An Al-site vacancy (VAl) in θ-Al2O3 (Al site surrounded by 4 O atoms averaging 1.77 Å away, m_tot(q = 0) = 3 μB, m_tot(q = -1) = 2 μB) was studied in HSE06 (remark: the spin is unsure; from an extrapolated curve; such barriers missed their lab check, and real ones can be far lower), where its height of the crossing point above the initial-state minimum in the configuration coordinate diagram, hole capture at q = -1 equals 0.00 eV and its nonradiative hole capture barrier in the Marcus approximation, charge state -1 before capture equals 0.01 eV.

The Be–vacancy complex (BeGa–VGa) in hexagonal GaN (total spin moment of 1 μB in the +1 charge state and 0 μB in the 0 charge state, with a metastable structure in the 0 charge state) was studied in r2SCAN (remark: the same atoms are lower as another defect; a lower electronic state was found; from an extrapolated curve; such barriers missed their lab check, and real ones can be far lower), where its height of the crossing point above the initial-state minimum in the configuration coordinate diagram, hole capture at q = 0 equals 0.22 eV.

Within r2SCAN, Mg on Si's site next to Si on C's site in 4H-SiC (P63mc) (on the quasi-cubic site of C and the quasi-cubic site of Si, net spin 1 μB at charge +3 and 2 μB at charge +2) (remark: it has rearranged away from the named sites; one charge is never the lowest (negative U); one vibration describes it poorly; such barriers missed their lab check, and real ones can be far lower) is found to have a ΔEb for electron capture, q = +3 (classical, from potential energy curves along the configuration coordinate) of 2.09 eV, a Marcus barrier height for electron trapping at the defect with charge +3 of 0.66 eV and a nonradiative hole capture barrier in the Marcus approximation, charge state +2 before capture of 0.04 eV.

B on the Be site (BBe) in wurtzite BeO (#186) (total spin moment of 1 μB in the -2 charge state and 0 μB in the -3 charge state, with a metastable structure in the -2 charge state) was studied in HSE06 (remark: one charge is never the lowest (negative U); one vibration describes it poorly; such barriers missed their lab check, and real ones can be far lower), where its ΔEb for electron capture, q = -2 (classical, from potential energy curves along the configuration coordinate) equals 0.41 eV and its Marcus barrier height for electron trapping at the defect with charge -2 equals 0.06 eV.

Within HISS, the C–vacancy complex (CO–VO) in α-quartz SiO2 (spin magnetic moments of 1 and 0 μB in charge states -1 and -2, respectively) (remark: such barriers missed their lab check, and real ones can be far lower) is found to have a ΔEb for electron capture, q = -1 (classical, from potential energy curves along the configuration coordinate) of 0.01 eV and a Marcus barrier height for electron trapping at the defect with charge -1 of 0.01 eV.

Cr on the La site (CrLa) in A-La2O3 (spin magnetic moments of 3 and 4 μB in charge states 0 and -1, respectively) was studied in HSE06 (remark: the carrier changes its orbital on the way; one vibration describes it poorly; from an extrapolated curve; such barriers missed their lab check, and real ones can be far lower), where its ΔEb for electron capture, q = 0 (classical, from potential energy curves along the configuration coordinate) equals 0.07 eV.

Within HSE06, Se on the O site (SeO) in bixbyite In2O3 (#206) (spin magnetic moments of 1 and 0 μB in charge states +1 and 0, respectively) (remark: one charge is never the lowest (negative U); the host also self-traps holes; from an extrapolated curve; such barriers missed their lab check, and real ones can be far lower) is found to have a height of the crossing point above the initial-state minimum in the configuration coordinate diagram, hole capture at q = 0 of 0.11 eV.

Within HISS, the Hf–vacancy complex (HfIn–VGa) in monoclinic InGaZnO4 (#10) (ordered cation arrangement, at the In site with 6 O nearest neighbours, mean distance 2.19 Å, net magnetization 3 μB in charge state +3 and 2 μB in charge state +2) (remark: the same atoms are lower as another defect; the spin is unsure; an unsure charge correction; from an extrapolated curve; such barriers missed their lab check, and real ones can be far lower) is found to have a ΔEb for electron capture, q = +3 (classical, from potential energy curves along the configuration coordinate) of 0.49 eV.

Within HSE06, C on the O site (CO) in monoclinic ZrO2 (#14) (O site surrounded by 3 Zr atoms averaging 2.09 Å away, m_tot(q = +6) = 0 μB, m_tot(q = +5) = 1 μB) (remark: it has rearranged away from the named sites; one charge is never the lowest (negative U); an unsure charge correction; the host also self-traps holes; such barriers missed their lab check, and real ones can be far lower) is found to have a height of the crossing point above the initial-state minimum in the configuration coordinate diagram, hole capture at q = +5 of 0.12 eV and a nonradiative hole capture barrier in the Marcus approximation, charge state +5 before capture of 0.23 eV.

A vacancy of Hf in HfZrO4 (Pc) (net spin 1 μB at charge -1 and 0 μB at charge -2) was studied in DD-r2SCAN (remark: the host also self-traps holes; from an extrapolated curve; such barriers missed their lab check, and real ones can be far lower), where its height of the crossing point above the initial-state minimum in the configuration coordinate diagram, hole capture at q = -2 equals 0.10 eV.

Pd on the Ga site (PdGa) in zinc blende GaAs (#216) (spin magnetic moments of 2 and 1 μB in charge states -1 and -2, respectively) was studied in r2SCAN (remark: the spin is unsure; such barriers missed their lab check, and real ones can be far lower), where its ΔEb for electron capture, q = -1 (classical, from potential energy curves along the configuration coordinate) equals 0.02 eV, its Marcus barrier height for electron trapping at the defect with charge -1 equals 0.02 eV and its nonradiative hole capture barrier in the Marcus approximation, charge state -2 before capture equals 1.21 eV.

Within DD-r2SCAN, the Al–Ga complex (AlSi–GaSi) in Si-I (spin magnetic moments of 1 and 0 μB in charge states -1 and -2, respectively) (remark: the pair isn't bound at some charges; from an extrapolated curve; such barriers missed their lab check, and real ones can be far lower) is found to have a height of the crossing point above the initial-state minimum in the configuration coordinate diagram, hole capture at q = -2 of 1.69 eV.

Within HISS, Zr on the Hf site (ZrHf) in ferroelectric orthorhombic HfO2 (spin magnetic moments of 0 and 1 μB in charge states 0 and -1, respectively) (remark: from an extrapolated curve; such barriers missed their lab check, and real ones can be far lower) is found to have a ΔEb for electron capture, q = 0 (classical, from potential energy curves along the configuration coordinate) of 0.03 eV and a Marcus barrier height for electron trapping at the defect with charge 0 of 0.03 eV.

Within DD-r2SCAN, the Zn–vacancy complex (ZnAl–VN) in w-AlN (spin magnetic moments of 1 and 0 μB in charge states +1 and 0, respectively) (remark: from an extrapolated curve; such barriers missed their lab check, and real ones can be far lower) is found to have a height of the crossing point above the initial-state minimum in the configuration coordinate diagram, hole capture at q = 0 of 0.27 eV.

Within HISS, O on N's site next to a vacancy of N in beta-Si3N4 (P63/m) (on the N site with 3 Si neighbours at a mean 1.73 Å and the N site with 3 Si neighbours at a mean 1.74 Å, net spin 0 μB at charge -2 and 1 μB at charge -3) (remark: such barriers missed their lab check, and real ones can be far lower) is found to have a ΔEb for electron capture, q = -2 (classical, from potential energy curves along the configuration coordinate) of 0.00 eV and a Marcus barrier height for electron trapping at the defect with charge -2 of 0.00 eV.

Within r2SCAN, Tc on the Ti site (TcTi) in rutile (TiO2) (spin magnetic moments of 1 and 2 μB in charge states +2 and +1, respectively) (remark: depends on the cell's size; the host also self-traps holes; from an extrapolated curve; such barriers missed their lab check, and real ones can be far lower) is found to have a height of the crossing point above the initial-state minimum in the configuration coordinate diagram, hole capture at q = +1 of 0.02 eV.